Formula & System & Functional & Remark & Specific resistance added to the clean boundary's [fΩ m²] & Specific resistance [fΩ m²] & Mean electron reflection probability [%] & Landauer conductance per area [×10¹⁵ S/m²] \\
\hline
Σ9 (221) symmetric tilt grain boundary about the [1$\bar{1}$0] axis in CsCl-type NiAl with Al in place of Ni & GB solute coverage = 1.35 atoms nm⁻² & r2SCAN + Landauer transport & this method missed its lab check on pure metals' clean boundaries; a lower structure may exist; may not be converged & -0.040 & 1.08 & 53.3 & 0.4952 \\
Ru at the Σ3 (112)[1$\bar{1}$0] twin (coherent, symmetric tilt) in bcc Mo & occupying Mo lattice sites, 1.37 solutes per nm² & PBEsol + Landauer transport & the same calculation in r2SCAN missed its lab check on pure metals' clean boundaries; may not be converged & -0.001 & 0.648 & 44.6 & 0.6877 \\
Σ11 (113)[1$\bar{1}$0] symmetric tilt grain boundary of CaF2-structured CoSi$_{2}$ with substitutional W on Si sites & GB solute coverage = 1.07 atoms nm⁻² & PBEsol + Landauer transport & the same calculation in r2SCAN missed its lab check on pure metals' clean boundaries; may not be converged & 0.7 & 2.58 & 67.6 & 0.2625 \\
N at the Σ9 (221)[1-10] symmetric tilt grain boundary in fcc Ir & interstitial, 4.51 solute atoms per nm² & r2SCAN + Landauer transport & this method missed its lab check on pure metals' clean boundaries; may not be converged & 0.099 & 0.734 & 58.9 & 0.8029 \\
Al at the (20$\bar{2}$1)[1$\bar{2}$10] symmetric tilt grain boundary in hcp Ru & occupying Ru lattice sites, 4.18 solutes per nm² & LAK + Landauer transport & the same calculation in r2SCAN missed its lab check on pure metals' clean boundaries; may not be converged & 0.289 & 0.756 & 53.2 & 0.7039 \\
O-decorated Σ11 (113)[1$\bar{1}$0] STGB of FCC Cu & interstitial segregant, 1.18 atoms/nm² of boundary & LAK + Landauer transport & the same calculation in r2SCAN missed its lab check on pure metals' clean boundaries; may not be converged & 0.108 & 0.175 & 16.6 & 0.9441 \\
Ag at the Σ5 (310)[001] symmetric tilt grain boundary of Rh (fcc) & occupying Rh lattice sites, 1.09 solutes per nm² & r2SCAN + Landauer transport & this method missed its lab check on pure metals' clean boundaries; may not be converged & -0.009 & 0.516 & 54.9 & 1.065 \\
interstitial N at the Σ7 (321)[-111] symmetric tilt grain boundary in CsCl-type RuAl & GB solute coverage = 1.0 atoms nm⁻² & LAK + Landauer transport & the same calculation in r2SCAN missed its lab check on pure metals' clean boundaries; may not be converged & -0.080 & 1.10 & 60.0 & 0.5459 \\